Simulation summary

FePdPt2 [P4/mmm], -0.75% uniaxial strain along [110] / PBEsol / volume per atom: 14.2 Å³/atom
Li2AgSn [F-43m, cubic] / HSE06 / ΔEf: -0.38 eV atom⁻¹
Y2In2AlN5 [R-3m, rhombohedral] / MACE-MPA-0 (machine-learned potential) / bulk modulus K: 164 GPa
Cu2SbNS8 [C2] / rVV10 / volume per atom: 23.1 Å³/atom